First-principles data

| Compound | Symmetry | Case | Theory | Remark | ΔEf [eV] |
|---|---|---|---|---|---|
| Sn2NbS6 | - | neutral S monovacancy (next to 1 Nb and 2 Sn) in a sheet, 27-atom cell, from the pure elements | optB88-vdW | doubtful: it includes the strain energy of another functional's geometry | 1.3 |
| MoWS2Te2 | Pm | neutral W antisite on the Mo site (site 1 of 2), 24-atom cell, from the pure elements | rVV10 | - | 0.5 |
| Ru3WTa4 | I4/mmm | neutral W monovacancy, 32-atom cell, from the pure elements | r2SCAN+D3(BJ)+SOC | doubtful: it includes the strain energy of another functional's geometry | 2.0 |
| Ga4As3Sb | I-42m | neutral Sb vacancy, 40-atom cell, from the pure elements | DFT-LDA | doubtful: it includes the strain energy of another functional's geometry | 3.3 |
| La2Pd3InSn4 | P-4m2 | neutral In interstitial, 30-atom cell, from the pure elements | MS-B86bl | doubtful: it includes the strain energy of another functional's geometry | 3.4 |
| NaHSe | Ama2 | neutral Se vacancy, 24-atom cell, from the pure elements | r2SCAN meta-GGA | - | 2.3 |
| Y2Be2SiO7 | P-42_1m | neutral Be antisite on the Si site, 48-atom cell, from the pure elements | PET-OMat-S (machine-learned potential) | - | 5.3 |
| SnLi2S3 | C2/c | neutral Sn antisite on the S site (site 2 of 3), 24-atom cell, from the pure elements | BEEF-vdW | doubtful: it includes the strain energy of another functional's geometry | 1.8 |
| Ag4Mg2Ba | I4/mmm | neutral Ba monovacancy, 28-atom cell, from the pure elements | MACE-MPA-0 (machine-learned potential) | - | 2.4 |
| In4NPAs2 | Pmm2 | neutral P antisite on the In site (next to 2 N), 32-atom cell, from the pure elements | PET-OMat-S+D3(BJ) (machine-learned potential) | - | 1.1 |
| AlGaIn2N4 | P-42m | neutral Al antisite on the Ga site, 32-atom cell, from the pure elements | PET-OMat-S (machine-learned potential) | - | -1.8 |
| Zn3Cd3S4Te2 | Cm | neutral Zn antisite on the Cd site (site 3 of 3), 36-atom cell, from the pure elements | r2SCAN+D4+SOC | doubtful: it includes the strain energy of another functional's geometry | -0.1 |
| Al7Ag5 | Pm | neutral Ag monovacancy (site 2 of 5), 24-atom cell, Al-rich | vdW-DF3-opt2 | doubtful: it includes the strain energy of another functional's geometry | 0.5 |
| SnCa2GeSe4 | P2/m | neutral Ge monovacancy, 32-atom cell, from the pure elements | optB88-vdW | - | 1.7 |
| Sc2GeTe | R-3m | neutral interstitial O atom, 28-atom cell, from the pure elements | DFT (PBEsol) | - | -2.8 |
| Ir2Ca2GeSi | P4mm | neutral Ca monovacancy (14-fold site), 24-atom cell, from the pure elements | HSE06 hybrid DFT | doubtful: it includes the strain energy of another functional's geometry | 2.0 |
| MnFe15 | Pm-3m | neutral Fe vacancy (site 2 of 4), 32-atom cell, Fe-rich | DFT (PBEsol) | - | 2.5 |
| SnMgSb | P1 | neutral Sn monovacancy (site 2 of 2), 24-atom cell, from the pure elements | DFT-LDA | doubtful: it includes the strain energy of another functional's geometry | 1.7 |
| Zn4SSeTe2 | R3m | neutral S-on-Te antisite (site 1 of 2), 32-atom cell, from the pure elements | r2SCAN+SOC | doubtful: it includes the strain energy of another functional's geometry | -0.7 |
| SnRuMg2 | P6_3/mmc | neutral Mg antisite on the Ru site, 32-atom cell, from the pure elements | r2SCAN meta-GGA | - | 0.8 |
| Fe2HfB2 | I4/mmm | neutral Fe monovacancy, 40-atom cell, from the pure elements | vdW-DF2 | doubtful: it includes the strain energy of another functional's geometry | 1.2 |
| VNi2Si3 | R3m | neutral Ni vacancy (next to 5 Si and 3 V), 24-atom cell, from the pure elements | HSE06 hybrid DFT | doubtful: it includes the strain energy of another functional's geometry | 1.4 |
| Ca2YAl9 | R-3m | neutral Al vacancy (site 1 of 3), 48-atom cell, from the pure elements | DFT-LDA | doubtful: it includes the strain energy of another functional's geometry | 1.5 |
| SnGe | Cm | neutral Sn monovacancy (next to 3 Ge and 1 Sn), 36-atom cell, Ge-rich | HSE06 hybrid DFT | doubtful: it includes the strain energy of another functional's geometry | 2.4 |